Formula, Case, Method, Remark, Result
amorphous In-Ga-Zn-O (In:Ga:Zn = 3:2:1), "In atom (bonded to 5 O; to 6 O without the defect; 2.73 Å from the defect) at an O vacancy holding one H (charge +1; as H on metal; the missing O was bonded to 2 In, 1 Ga and 1 Zn; nearest metals Ga at 1.9 Å, Zn at 2.1 Å, In at 2.3 Å, In at 2.7 Å and In at 3.2 Å)", LAK on r2SCAN geometries, "such values missed their lab check, which had only other elements; a learned potential made the glass", quadrupole coupling C_Q of ¹¹⁵In 188 MHz
amorphous In-Ga-O with In:Ga = 1:1, "In atom (bonded to 5 O; 3.51 Å from the defect) at an O vacancy holding one H (charge -1; as H on metal; the missing O was bonded to 2 In and 2 Ga; nearest metals Ga at 1.9 Å, In at 2.1 Å, In at 2.2 Å, Ga at 2.3 Å and Ga at 3.6 Å)", r²SCAN, "such values missed their lab check, which had only other elements; a learned potential made the glass; metals trap two of the electrons, and in HSE06 such forms are almost never as stable as charge +1", quadrupole coupling C_Q of ¹¹⁵In 306 MHz; field-gradient asymmetry η 0.77
amorphous In-Ga-Zn-O (In:Ga:Zn = 4:1:1), "In atom (bonded to 4 O; 3.28 Å from the defect) at an O vacancy with one H 3.6 Å away (charge -1; as H on metal; the missing O was bonded to 2 In, 1 Ga and 1 Zn; the metals nearest to the vacant site are Zn at 1.8 Å, In at 1.8 Å, Zn at 2.5 Å, In at 2.7 Å and In at 3.5 Å)", HSE06 on r2SCAN geometries, "such values missed their lab check, which had only other elements; a learned potential made the glass; it may ionize in a larger cell; metals trap two of the electrons, and in HSE06 such forms are almost never as stable as charge +1", quadrupole coupling C_Q of ¹¹⁵In -169 MHz
amorphous-phase In2O3, "In atom (bonded to 5 O; 2.61 Å from the defect) at interstitial H (charge +1; as a hydroxyl; nearest metals In at 2.6 Å, In at 2.6 Å, In at 2.6 Å, In at 2.7 Å and In at 2.8 Å)", LAK on r2SCAN geometries, "such values missed their lab check, which had only other elements; a learned potential made the glass", quadrupole coupling C_Q of ¹¹⁵In -142 MHz